Simulation summary

| compound | space group | functional | mean atomic volume [A^3/atom] |
|---|---|---|---|
| tetragonal ScLaCaO4 | I4mm, No. 107 | PBE | 14.3 |